With r²SCAN+rVV10, we obtain for petzite Ag3AuTe2 an E_f of -0.1 eV atom⁻¹. Calculations on KSb(BO3)2 (R-3) with r2SCAN yield an E_f of -2.2 eV atom⁻¹.